Simulation summary

Compound	Symmetry	Case	Method	Result
ZnNi$_{3}$O$_{6}$	R3, No. 146	-	r²SCAN+U	density 6.08 g/cm³
Cs2Si2S5	I-42m	compare: structure	RPBE against the same structure	energy in RPBE above the lower structure in its try's report 37 meV per atom
BaAg$_{2}$C$_{4}$	P4/mmm, No. 123	-	r²SCAN+rVV10	density 3.75 g/cm³; cohesive energy 5.08 eV/atom
chalcopyrite silver aluminum telluride	-	-	r²SCAN+rVV10	bulk modulus 50 GPa